Calculated properties

tetragonal Pt₄Pd₂Mg₂B in I4/mmm, no. 139 was studied in LAK (remark: doubtful: it includes the strain energy of another functional's geometry), where its formation energy equals -0.64 eV per atom.

monoclinic ordered Hf₀.₅Zr₁.₅Ni₃ in Cm, no. 8 was studied in DFT (PBEsol), where its formation energy equals -0.42 eV per atom.